Simulation summary

LaYO3(11-20) slab (P3m1, No. 156), 5.7 Å thick
functional: PBE
remark: doubtful: it includes the strain energy of another functional's geometry
surface energy: 1.11 J/m²

TiNb2N3(010) slab (Cmcm, No. 63), 15.3 Å thick
functional: r²SCAN
surface energy: 2.22 J/m²